DFT results

According to r²SCAN, AlRu (Pm-3m) (uniaxial strain ⊥ (100), zero transverse strain) (remark: run without spin, though a magnetic state lies lower at the highest stress; past the first instability in r2SCAN) has a true stress σ at a tensile strain of 18% of 35.5 GPa, a true stress σ at a tensile strain of 21% of 37.8 GPa, a true stress σ at a tensile strain of 24% of 38.1 GPa, a true stress σ at a tensile strain of 27% of 37.6 GPa and a true stress σ at a tensile strain of 30% of 37.1 GPa.
According to r²SCAN, Pt (Fm-3m) (in tension along [110], other stresses relaxed) (remark: a lower, probably false magnetic state was set aside) has a stored elastic energy at 1% elongation of 0.5 meV atom⁻¹, a stored elastic energy at 1.75% elongation of 1.5 meV atom⁻¹, a stored elastic energy at 2.1% elongation of 2.0 meV atom⁻¹, a stored elastic energy at 2.5% elongation of 2.6 meV atom⁻¹, a stored elastic energy at 3% elongation of 3.4 meV atom⁻¹ and a stored elastic energy at 3.8% elongation of 4.6 meV atom⁻¹.
At the scalar-relativistic LDA level, an isolated pair of neutral S and Ta atoms (lowest electronic state found, relative to the separate atoms) (remark: not checked against measurements) shows a V(r = 0.6 Å) of 870.6 eV, a V(r = 0.7 Å) of 510.6 eV and a V(r = 0.8 Å) of 312.6 eV.
At the transition-state theory on RPBE//r2SCAN+rVV10 level, the reaction SnH4(g) → SnH3* + H* (dissociative adsorption) at two neighbouring atoms of a step's edge (bare Si and bare Si) on otherwise H-passivated Si(001)-2×1 surface with non-rebonded SB steps (4.73 nm² slab cell) (remark: r2SCAN+rVV10 missed its lab check on barriers; a barrierless path may exist; a spin crossing wasn't calculated; its electronic state is in doubt) shows a log10 r (r in s⁻¹ per free site), from the gas phase at 1 Torr and 400 °C of 0.9, a log10 r (r in s⁻¹ per free site), from the gas phase at 1 Torr and 600 °C of 1.5, a log10 r (r in s⁻¹ per free site), from the gas phase at 1 Torr and 800 °C of 1.9 and a log10 r (r in s⁻¹ per free site), from the gas phase at 1 Torr and 1000 °C of 2.2.
According to PBEsol, the band of the bend of OH bonded to two Hf (the highest in wavenumber of 3 such; 3 modes per cell) at the reacting site before the step O-H* + HfCl4 → O-HfCl3* + HCl on hydroxylated monoclinic HfO2(001) (bridging OH density 7.6 nm⁻²) (lateral cell size 1.1 nm²) (remark: not checked against measurements; rough, from few k-points) has an IR intensity per cell summed over both in-plane directions of 520 km/mol.
At the r2SCAN ΔSCF on r2SCAN+rVV10 geometries level, a surface Ga atom (bonded to 4 O, and to N of the adsorbate; 0.7 Å below the adsorbate-free surface's top heavy atom) beside reacted ZrCp(NMe2)3 (turned into C11H24N3Zr (with H from the slab, on Ga and O)) on amorphous InGaZnO4 with a surface OH density of 6.9 nm⁻² (θ = 0.86 nm⁻²) (remark: its lab check passed, but had no case like this; one small patch, and a learned potential made the glass; the surface is metastable, as it has a lower form; its calibration, in a metal, may not carry over; other products may be lower) shows a Ga 2p3/2 binding energy (referenced to the vacuum level of the adsorbate-free surface, calibrated to one measured line) of 1122.15 eV.
At the rev-vdW-DF2 level, the reaction Ni(CH2CHCH2)(Cp)* → Ni(CH2CHCH2)* + (Cp)* on Ni/Si-terminated NiSi(111) (remark: this method missed its lab check; DFT didn't follow the whole path) shows a reaction barrier measured from the adsorbed reactant of 0.38 eV and a transition-state energy relative to the gas-phase reactant of -1.54 eV.
At the ωB97M-V without VV10//ωB97X-D3(BJ) level, gaseous WCl5 (name: tungsten pentachloride) shows a μ of 0.76 D.